| Compound | Space group | Case | Method | Remark | Result |
|---|---|---|---|---|---|
| gas-phase negative ion formation via e⁻ + GeBr2 → GeBr⁻ + Br | - | - | PBE0-D3(BJ)//ωB97X-D3(BJ) | not checked against measurements | thermodynamic energy threshold E_thr at 0 K 2.06 eV |
| MoSi2 | I4/mmm, #139 | C11b crystal, stretched equibiaxially in the (100) plane, thickness unconstrained | r2SCAN meta-GGA | - | length of the most stretched Mo–Si bond at 0% biaxial strain 2.621 Å; length of the most stretched Mo–Si bond at 0.8% biaxial strain 2.644 Å; length of the most stretched Mo–Si bond at 2% biaxial strain 2.679 Å; length of the most stretched Mo–Si bond at 4% biaxial strain 2.740 Å; length of the most stretched Mo–Si bond at 6% biaxial strain 2.805 Å; length of the most stretched Mo–Si bond at 8% biaxial strain 2.872 Å |
| gaseous AlH | - | name: aluminium monohydride | binary-encounter-Bethe (BEB) theory on Hartree-Fock orbitals with an ωB97M-V threshold | not checked against measurements | σ_ion (total, electron impact, 10 eV) 0.732 Å²; σ_ion (total, electron impact, 12 eV) 1.46 Å²; σ_ion (total, electron impact, 15 eV) 2.42 Å²; σ_ion (total, electron impact, 20 eV) 3.67 Å²; σ_ion (total, electron impact, 30 eV) 4.72 Å²; σ_ion (total, electron impact, 50 eV) 4.90 Å² |
| parallel bilayer of PtSe2 in AbC CaB stacking | - | site letters run upward through the stack, cations lowercase and anions uppercase | optB86b-vdW | not checked against measurements; sensitive to the choice of valence shells | bilayer energy minus that of the AbC AbC stacking sequence 137.52 meV per unit cell; interlayer distance between facing atomic planes 3.678 Å |
| random fcc Cu0.917Ti0.083 alloy sheared on (111) by half of 1/6[11-2] | - | no segregation | r2SCAN meta-GGA | this method probably overstates the magnetism; rough | expansion perpendicular to the fault plane 0.05 Å |
| isolated slab with 8 metal-atom layers built from bulk ferroelectric Pca21 HfO2 in the (101) orientation | - | polar axis: c, cell area: 36 Å², positive face: N replaces O, negative face: H⁺ added, 1 of each per cell | r2SCAN+rVV10 | not checked against measurements | avg. bond length (cation layer no. 1 from the +P surface) 2.046 Å; avg. bond length (cation layer no. 2 from the +P surface) 2.122 Å; avg. bond length (cation layer no. 3 from the +P surface) 2.142 Å; avg. bond length (cation layer no. 4 from the +P surface) 2.130 Å; avg. bond length (cation layer no. 5 from the +P surface) 2.130 Å; avg. bond length (cation layer no. 6 from the +P surface) 2.130 Å |
| addition VOCl3(g) + H2(g) → VH(OH)Cl3(g) | - | - | transition-state theory with Eckart tunneling on PW6B95-D3(BJ)//ωB97X-D3(BJ) | not checked against measurements; may be far slower at low pressure | log10 rate constant (cm3 molecule-1 s-1, 100 °C, high-P limit) -38.4; log10 rate constant (cm3 molecule-1 s-1, 200 °C, high-P limit) -33.1; log10 rate constant (cm3 molecule-1 s-1, 300 °C, high-P limit) -29.5; log10 rate constant (cm3 molecule-1 s-1, 400 °C, high-P limit) -26.9 |
| bare NiAl(110) surface | - | C atom (bonded to 3 H and Si; one of 3 alike) of intact adsorbed SiMe3(OMe), adsorbate coverage of 1.08 per nm² | r2SCAN+rVV10 | - | bonded C–H distance 1.09 Å; bonded C–Si distance 1.85 Å; z − z(top heavy atom of the adsorbate-free surface) 3.7 Å |